DFT results

We ran r2SCAN on hydroxylborite (Mg$_{3}$(BO$_{3}$)(OH)$_{3}$) and found that its heat of formation is -2.30 eV atom⁻¹.